Computed values

Formula; Symmetry; Case; Method; Remark; Result
HfNiSi; No. 189; -; r²SCAN; -; "density ρ 10.16 g/cc; signed distance to the hull of all other phases (positive above) 74 meV atom⁻¹; cohesive energy (E_coh) 6.07 eV per atom; DOS at the Fermi level 0.46 per eV per atom"
Bi3Ni2Sb3O14; No. 5; -; r2SCAN+U; -; "maximum magnetic moment on an individual atom 1.72 μ_B; magnetic polarization J 0.00 T; lowest energy among non-FM spin configurations, referenced to FM -2 meV per magnetic atom"
Na3TaNb2O6; No. 194; -; HSE; -; calculated electronic band gap 2.15 eV
silicon ditelluride; No. 14; temperature: 900, bands: hse06, carriers: electrons, doping: 19; phonons at Γ and the response to a field (r2SCAN); -; "ε_static as supplied to AMSET 7.9; effective polar phonon frequency in energy units 31 meV"
HoIr3B2; No. 191; -; phonons alone in r2SCAN, at 300 K; -; mean free path of conduction electrons at 300 K with the r2SCAN meta-GGA 4.2 nm
Cs2RbTaO4; No. 148; (10-11) surface; r²SCAN; perhaps lowered by a distortion; specific surface energy 0.25 J/m^2
InMo3Tc3Se8; No. 146; -; r2SCAN+rVV10; -; magnetic moment per atom 0.00 μB/atom
Hf3C; Immm; (103) surface; r2SCAN+rVV10; -; work function φ 3.81 eV
Cu37Ga9Si6; No. 160; (11-20) surface; r²SCAN; -; work function φ 4.73 eV
Sc7Ti2TaN10; No. 2; (-221) surface; r²SCAN; -; work function φ 2.20 eV
NiGeTe; Pbca; -; r²SCAN; -; "density ρ 7.65 g/cc; signed distance to the hull of all other phases (positive above) 26 meV atom⁻¹; cohesive energy (E_coh) 3.78 eV per atom; DOS at the Fermi level 0.18 per eV per atom"
Tl2Hg4GaCl9; No. 2; -; HSEsol; -; "high-frequency relative permittivity 3.42; min. optical phonon freq. (Γ point) 11 1/cm; highest zone-centre phonon wavenumber with the longitudinal-optical (LO) correction 408 1/cm"
Rb4CuCdSnSb; No. 51; temperature: 300; Boltzmann equation in the hybrid HSE06; -; average fractional linewidth Γ/ω at T = 300 K from the HSE06 phonon BTE 5.43 %
antifluorite lithium telluride; -; -; DD-r2SCANH with spin-orbit coupling; -; bandgap difference (lowest direct − fundamental, DD-r2SCANH) 0.91 eV
Ba2SnWO6; No. 148; -; HSE; -; "N_v*K* for holes (HSE06) 3.6; minimum effective mass of holes over all directions at the HSE06 level 0.37 m₀; HSE06 hole effective mass along the heaviest direction 0.38 m₀; minimum same-k energy spacing between the topmost valence band and the next near the valence band maximum in HSE06 2.60 eV; assured N_v*K* for holes (HSE06) 1.3; assured hole DOS mass m_dh calculated with the HSE06 hybrid functional 0.44 m₀"
W2OsN; No. 194; -; r²SCAN; -; calculated electronic band gap 0.00 eV